Simulation summary

HSE06 on r2SCAN geometries predicts that an O atom (bonded to 1 In, 1 Ga and 2 Zn at 1.85 to 2.22 Å) in amorphous InGaZnO4 (a-InGaZnO4) (defect-free, melt-quenched sample 6) (remark: such values missed their lab check; a learned potential made the glass) has a ¹⁷O NMR quadrupolar coupling parameter C_Q of 2.84 MHz.